Simulation summary

Crystal, Space group, System, Method, Remark, Result
Pd₈Co, I4/mmm, -, r2SCAN meta-GGA, without LO-TO splitting, top optical phonon 210 cm-1
PbCa₂SrTe₄, P2/m, -, GGA-PBEsol, -, static permittivity 19
ordered Hg₀.₅Zn₀.₅PbAs₂, I4̄, -, HISS, -, theoretical band gap 0.0 eV
BaCu2GeSe4, I222, -1.5% biaxial strain in the (001) plane, PBE0, -, "energy relative to the unstrained cell 2.463 meV/atom; mean in-plane stress, positive in tension -1.006 GPa"
GaAlAsSb, P3m1, -, HISS, -, theoretical band gap 0.6 eV
LiKTe, P4/nmm, -, HSE06 hybrid DFT, -, theoretical smallest direct gap 3.288 eV
ZnLi₃, I4/mmm, on the lattice of Pd3Zn, r2SCAN meta-GGA, -, lowest optical phonon at the zone centre (negative if imaginary) 192.8 cm⁻¹
CdAu₅, P6̄2m, -, PET-MAD-S 1.6 (machine-learned potential), -, shear modulus (Hill average) 23.91 GPa; Young's modulus (Hill average) 66.90 GPa; elastic constant C11 144.3 GPa; elastic constant C12 98.66 GPa; elastic constant C13 89.40 GPa; elastic constant C33 148.3 GPa